* Ti3SnC2Se2 in P3m1, at p = 6 GPa: N12 volume 13.9 Å³/atom
* Al2Ag3Ta in P63/mmc: hybrid DFT (HSE06) volume 17.0 Å³/atom